DFT results

- CdZn3S2Se2 [Cm], (010) surface plane, 7.9 Å film: SOGGA theoretical energy gap 1.90 eV
- ordered In2S1.5Se1.5 [Pm], two-dimensional structure, 1 layer: HSE06+D3(BJ) theoretical energy gap 1.17 eV